First-principles data

compound & space group & system & method & remark & result \\
\hline
Co2B & I4/mcm & (101) surface, 6.4 Å film & PBEsol & - & density of states within about 0.2 eV of the Fermi level 1.227 states/eV per atom; spin polarisation near the Fermi level -60.92 %; largest spin moment on one atom 1.290 μB \\
AgAl(10-11) surface & #166 & film 10.2 angstroms in thickness & PBEsol & doubtful & density of states within about 0.2 eV of the Fermi level 0.288 states/eV per atom \\
RuRh & P-6m2 & (11-20) surface, 5.4 Å film & RPBE & - & density of states within about 0.2 eV of the Fermi level 1.827 states/eV per atom \\
Al4P2S3 & P-6m2 & (11-20) surface, 7.5 Å film & PBE & - & density of states within about 0.2 eV of the Fermi level 0.499 states/eV per atom \\
VSe2 & #164 & two-dimensional crystal, 3L & vdW-DF & - & density of states within about 0.2 eV of the Fermi level 0.982 states/eV per atom \\
La2Sb(1 0 0) surface & #139 & film 9.3 angstroms in thickness & PBEsol & - & density of states within about 0.2 eV of the Fermi level 1.324 states/eV per atom \\
AuIn2 & Fm-3m & (110) surface, 6.9 Å film & PBEsol & doubtful & density of states within about 0.2 eV of the Fermi level 0.400 states/eV per atom \\
alpha-AgF2 & - & two-dimensional crystal, 2L & vdW-DF & - & density of states within about 0.2 eV of the Fermi level 0.703 states/eV per atom \\
TiVC2(10-10) surface & #166 & film 4.3 angstroms in thickness & LDA & - & density of states within about 0.2 eV of the Fermi level 0.617 states/eV per atom \\
TiSi & - & (001) slab, film thickness ~10 Å & PBEsol & - & density of states within about 0.2 eV of the Fermi level 0.846 states/eV per atom \\
CoB4(0 1 0) surface & #58 & film 10.6 angstroms in thickness & PBEsol & - & density of states within about 0.2 eV of the Fermi level 0.390 states/eV per atom \\
B2 ScRu(1 1 0) surface & - & film 13.6 angstroms in thickness & PBEsol & - & density of states within about 0.2 eV of the Fermi level 0.885 states/eV per atom \\
NiCu6 & #12 & - & PBEsol & - & density of states within about 0.2 eV of the Fermi level 0.433 states/eV per atom \\
Li2AgIn(1 1 0) surface & #216 & film 9.2 angstroms in thickness & r2SCAN & - & density of states within about 0.2 eV of the Fermi level 0.274 states/eV per atom \\
MnPt3 & - & (111) slab, ~9 Å thick, outermost Mn replaced by Ta & r2SCAN & doubtful & density of states within about 0.2 eV of the Fermi level 0.755 states/eV per atom \\
ScCuSi & - & (10-10) slab, about 11 Å thick, orientation given in the ordered crystal's axes, with magnesium in place of the outermost scandium & PBEsol & - & density of states within about 0.2 eV of the Fermi level 0.458 states/eV per atom \\
AcH2(1 1 1) surface & #225 & film 6.7 angstroms in thickness & r2SCAN & doubtful & density of states within about 0.2 eV of the Fermi level 0.546 states/eV per atom \\
CuSn4 & #68 & - & PBE & - & density of states within about 0.2 eV of the Fermi level 0.416 states/eV per atom \\
Na2Au & #140 & - & vdW-DF-cx & - & density of states within about 0.2 eV of the Fermi level 0.283 states/eV per atom \\
TiCrS2(10-10) surface & #164 & film 11.7 angstroms in thickness & PBE & - & density of states within about 0.2 eV of the Fermi level 0.632 states/eV per atom; spin polarisation near the Fermi level -8.93 %; largest spin moment on one atom 3.082 μB \\
CdSnP2 & R3m & - & vdW-DF-C09 & - & density of states within about 0.2 eV of the Fermi level 0.132 states/eV per atom \\
rock-salt ZrN & - & - & PBE & - & density of states within about 0.2 eV of the Fermi level 0.325 states/eV per atom; mean Fermi velocity 10.37 10⁵ m/s \\
MgSc2Ga2 & P4/mbm & - & r2SCAN & - & density of states within about 0.2 eV of the Fermi level 0.627 states/eV per atom \\
3R-TaS2 & #160 & two-dimensional crystal, 4L & WC & - & density of states within about 0.2 eV of the Fermi level 0.732 states/eV per atom \\
body-centered cubic Nb & - & - & LDA & - & density of states within about 0.2 eV of the Fermi level 1.531 states/eV per atom; mean Fermi velocity 5.565 10⁵ m/s \\
MnCuInAl & P4mm & (110) surface, 6.3 Å film & PBE & - & density of states within about 0.2 eV of the Fermi level 0.626 states/eV per atom; largest spin moment on one atom 3.271 μB \\
Cu2NiSn & #63 & - & PBE & - & density of states within about 0.2 eV of the Fermi level 0.449 states/eV per atom \\
ordered Ta0.5Nb0.5C & #187 & - & PBE & - & density of states within about 0.2 eV of the Fermi level 0.433 states/eV per atom; mean Fermi velocity 6.179 10⁵ m/s \\
Zn & - & (10-10) slab, ~12 Å thick, outermost Zn replaced by Ag & PBEsol & - & density of states within about 0.2 eV of the Fermi level 0.341 states/eV per atom \\
delta-Ni3Sb(1 0 0) surface & - & film 4.3 angstroms in thickness & vdW-DF2 & doubtful & density of states within about 0.2 eV of the Fermi level 1.099 states/eV per atom \\
HfZr2N3 & C2/m & (100) surface, 20.6 Å film & PBEsol & - & density of states within about 0.2 eV of the Fermi level 0.337 states/eV per atom \\
hcp Ag(0001) surface & #194 & film 16.4 angstroms in thickness & PBE+D3(BJ) & - & density of states within about 0.2 eV of the Fermi level 0.297 states/eV per atom \\